First-principles data

| crystal | case | theory | remark | result |
|---|---|---|---|---|
| MoHCl3(ads) → MoCl3(ads) + H(ads) on the Mo(110) surface | - | RPBE//rev-vdW-DF2 | this method puts whole depositions too far uphill | reaction energy (each species adsorbed separately) 0.39 eV |
| surface reaction BH3_ads → BH2_ads + H_ads on Rh(111) with 23.8 × 10¹⁴ cm⁻² of preadsorbed B | 1.01 nm² cell | r²SCAN+rVV10//rev-vdW-DF2 | not checked against measurements; the surface itself rearranges; the layer rearranges into a lower form than its reference; an adsorbed state may be short-lived; the layer has a lower arrangement that the search missed; the slab's lower magnetic state isn't used | reaction energy (each species adsorbed separately) 0.11 eV |
| HfO2 in the amorphous state | reaction Hf-O + NH3 → Hf-NH2 + H-O of one molecule with one Hf-O bond, mean over 3 typical bonds | r²SCAN+rVV10 | this method missed its lab check on reaction energies; a learned potential made the glass; the search is unsure in glasses with a metal; at some sites the attacked bond doesn't fully break | reaction energy (from the free gas and the empty glass, negative if favourable) 1.55 eV |
| decomposition of adsorbed SiI2OC(CH3)(CHC(CH3)(O)) to adsorbed acetylacetonate and adsorbed SiI2 on the silicon-terminated (011) surface of IrSi (indexed with b < a < c) | acac: acetylacetonate | r²SCAN+rVV10//rev-vdW-DF2 | not checked against measurements | reaction energy (each species adsorbed separately) -0.10 eV |
| a-Al2O3 (7.2 OH/nm²) | reaction O-H* + PH3 → O-PH2* + H2, 1.11 nm² cell | ωB97M-V//r²SCAN+rVV10 | not checked against measurements; one patch of a glass that a learned potential made; other bonds change too; the slab has a lower form | reaction energy (from the separated reactants to the adsorbed products) -0.18 eV; reaction energy (from the separated reactants to the separated products) -0.10 eV; desorption energy of the gaseous product 0.07 eV |
| reaction Al(dmap)(CH3)* → Al(dmap)* + CH3* on Ni(111) | dmap: 1-dimethylamino-2-propoxide | r²SCAN+rVV10//rev-vdW-DF2 | this method puts whole depositions too far uphill | reaction energy (each species adsorbed separately) -0.16 eV |
| reaction cyclo[CH(CH(CH3)2)CH2CH2CH(CH3)CH2CH2]* → cyclo[C(CH(CH3)2)CH2CH2CH(CH3)CH2CH2]* + H* on Ru(0001) | - | rev-vdW-DF2 | not checked against measurements | reaction energy (each species adsorbed separately) 0.18 eV |
| the reaction CH3CH* → CH3C* + H* on Si-terminated C54-TiSi2(111) | - | r²SCAN+rVV10//rev-vdW-DF2 | not checked against measurements | reaction energy (each species adsorbed separately) 0.12 eV |
| 0.50 ML O/W(110) in the (2×1) phase (3-fold hollow sites) | reaction HfCp(NMe2)3 → Hf(C5H5)(NMe2)2* + NMe2* (HfCp(NMe2)3 = (cyclopentadienyl)tris(dimethylamido)hafnium), 1.13 nm² cell | optB88-vdW//r²SCAN+rVV10 | not checked against measurements | reaction energy (from the separated reactants to the adsorbed products) -2.19 eV |
| TiN(111) capped with a complete F layer in place of the next N layer | reaction F* + aniline → NHPh* + HF, 0.93 nm² cell | optB88-vdW//r²SCAN+rVV10 | not checked against measurements | reaction energy (from the separated reactants to the adsorbed products) 0.88 eV; reaction energy (from the separated reactants to the separated products) 1.13 eV; desorption energy of the gaseous product 0.25 eV |
| CH3OH(ads) → CH3O(ads) + H(ads) on the Ir(111) surface | - | r²SCAN+rVV10//rev-vdW-DF2 | not checked against measurements | reaction energy (each species adsorbed separately) 0.09 eV |
| TiBr2* → TiBr* + Br* on Si-terminated TiSi(210) (b < c < a) | - | r²SCAN+rVV10//rev-vdW-DF2 | this method puts whole depositions too far uphill | reaction energy (each species adsorbed separately) 0.96 eV |